| Formula | Space group | System | Functional | Remark | Result |
|---|---|---|---|---|---|
| Y2ScIrO6 | P21/c | Ca substituting for Y (Ca_Y) | the study of a defect (r²SCAN, against HSE06's band edges, with one trapped carrier's self-interaction removed) | - | defect's formation energy in mid-gap, under the growth that favours it -1.18 eV |
| Sc2SnO5 | Pnnm | - | r²SCAN | - | energy of formation -2.94 eV per atom |
| Ti11Mo5N15 | P4mm | temperature: 1600 | PET-MAD, by classical dynamics | - | mean linear thermal expansion from 300 K to 1600 K in dynamics under a universal potential 9.6 10⁻⁶/K |
| Fe6Ga(10-10) | R-3m | - | r²SCAN | - | work function 4.09 eV |
| Mg7Co2O9 | Fm-3m | - | HSE06 | - | calculated band gap 4.31 eV |
| AgCuBeSiTe4 | I-4 | H interstitial (H_i) | r²SCAN, against HSE06's band edges | - | defect's donor level, below the conduction-band bottom 0.60 eV; defect's acceptor level, above the valence-band top 0.15 eV; defect's deepest level, from the nearer band edge 0.15 eV; formation energy of interstitial H⁺ at the valence-band top 1.59 eV |
| BaY2Te4 | Pnma | - | HSE06 | - | calculated least direct gap 1.41 eV |
| columbite NiNb2O6 | - | - | r²SCAN | - | shear modulus 77 GPa; Young's modulus 200 GPa |
| W3NiB3 | Cmcm | - | r²SCAN | - | volume 10.3 Å³ per atom |
| ordered Mg0.25Cd0.5Zn0.25Se | I-4 | - | r²SCAN | - | bulk modulus 54 GPa |
| Ga3Sb2As | Cmc21 | - | r²SCAN+rVV10 | - | density 5.54 g/cm³; energy above competing phases 23 meV/atom; cohesive energy 3.21 eV/atom |
| Sc3IrO(010) | Cmcm | - | r²SCAN | - | surface energy 1.27 J/m² |
| BeThO3 | Pm-3m | - | HSE06 | - | calculated band gap 3.99 eV |
| Ni2IrPt | R-3m | - | r²SCAN | - | largest atomic moment 0.98 μB; magnetisation 0.00 T; size of the spin polarisation at Fermi level 0.00 %; lead of parallel spins over the best other order -5 meV per magnetic atom |
| TlGaI4(104) | P21/c | - | r²SCAN+rVV10 | - | surface energy 0.16 J/m² |
| GdAg14Cd6InSn6Te14Se14 | P1 | - | r²SCAN+rVV10 | - | volume 30.1 Å³ per atom |
| NiB | I41/amd | (112) surface | the study of adsorption in HSE06+D4 (starting from r²SCAN's structures) | - | adsorption energy of H by HSE06+D4 -0.46 eV; adsorption energy of CO by HSE06+D4 -1.39 eV; adsorption energy of H less that of CO by HSE06+D4 0.94 eV |
| CaCoGe | P4/nmm | - | r²SCAN | - | shear modulus 45 GPa; Young's modulus 110 GPa |
| CuAu2 | I4/mmm | - | r²SCAN | - | shear modulus 27 GPa; Young's modulus 77 GPa |
| RbAgZrTe2S(10-1) | P21/m | - | r²SCAN | - | surface energy 0.23 J/m² |
| K3Sc3PoSe5 | Cm | neutral vacant Se site (Va_Se) | r²SCAN | - | change of the net moment by a vacancy 0.00 μB |
| Zn2PdO4(102) | P4122 | - | r²SCAN | may be polar | surface energy 1.62 J/m² |
| MgNiIr5CdB2 | P2/m | (100) surface | r²SCAN | - | surface energy 2.00 J/m² |
| ordered Mg0.75Cd0.25S | Pmn21 | - | HSE06 | - | calculated least direct gap 3.93 eV; calculated band gap with spin-orbit coupling 3.91 eV |